HSE06 on r2SCAN geometries run on a-InGaZnO4 (cooling rate 3 K/ps), Zn atom (bonded to 4 O; 3.40 Å from the defect) at an O vacancy holding one H (charge +1; as H on metal; the missing O was bonded to 2 In and 1 Zn; nearest metals Zn at 2.1 Å, In at 2.1 Å, In at 2.1 Å, Ga at 3.0 Å and Zn at 3.5 Å) (remark: such values missed their lab check; a learned potential made the glass) finished: C_Q (e²qQ/h) of ⁶⁷Zn = -27.3 MHz